Calculated properties

gas-phase ion-pair formation e⁻ + Zr(iPr)(OMe)3 → Zr(iPr)(OMe)2⁺ (rearranged) + OCH3⁻ + e⁻ by r2SCAN-D4//ωB97X-D3(BJ) (remark: not checked against measurements) -> thermodynamic energy threshold E_thr at 0 K 8.84 eV
cobalt metal (Co) [Fm-3m, cubic], free-standing (111) nanofilm (thickness 0.4 nm), 2 atomic layers by PBEsol -> max. site magnetic moment 1.67 μ_B, net magnetic moment per 2-atom cell (sum of atomic moments) 3.34 μ_B
Σ51 (117)[1-10] symmetric tilt grain boundary in fcc Cu by r²SCAN (remark: this method missed its lab check) -> grain boundary energy 0.809 J/m2, excess volume per unit area 0.26 Å
model SiOCH: methylated a-SiO2, 2.8 Si-CH3 nm⁻², 1.4 OH nm⁻², bis(cyclopentadienyl)dihydridomolybdenum adsorbed, 1.45 nm² cell by transition-state theory on ωB97M-V//r2SCAN+rVV10 (remark: not checked against measurements; one patch of a glass that a learned potential made; the slab may have a lower form) -> Arrhenius desorption activation energy of the intact molecule at 250 °C 0.83 eV, log10(k_des/s⁻¹) for molecular desorption at 150 °C 7.3, log10(k_des/s⁻¹) for molecular desorption at 250 °C 9.2, log10(k_des/s⁻¹) for molecular desorption at 350 °C 10.5, log10(k_des/s⁻¹) for molecular desorption at 450 °C 11.4
titanium(III) nitride (TiN) [Fm-3m, cubic], substitutional O on the N site at the coherent (111) twin boundary with the mirror plane on the cation layer by r²SCAN (remark: not checked against measurements; the reference site may not be converged) -> ΔE_seg (site adjacent to the fault plane, nearest position, negative = segregation favored) -0.062 eV, Δγ per 1% of sites (dilute random solution estimate) -1.6 mJ/m²
gas-phase reaction Al(iPr)3 + HF → Al(iPr)2F + C3H8 by CCSD(T)//PBE0-D3(BJ) (remark: not checked against measurements; the reactants first form a complex; the barrier from the reactants' complex may be much higher) -> apparent enthalpy barrier of the single step at 298 K, relative to infinitely separated reactants -22.4 kJ/mol
Rh [Fm-3m], in tension along [110], other stresses relaxed by r²SCAN -> strain energy at 11.2% tensile strain 134.1 meV per atom, strain energy at 12.5% tensile strain 153.1 meV per atom
F at an interstitial site in amorphous In-Ga-Zn oxide (In:Ga:Zn = 5:1:6 at. ratio), at a site where it rests at charge -1 as a fluoride ion, with F bonded to Zn at 1.98 Å, Zn at 2.02 Å, Fermi level at the conduction band minimum, against ½F2 by HISS (remark: a learned potential made the glass; not checked against measurements; one site in one model) -> ΔEf (charge -1) -3.59 eV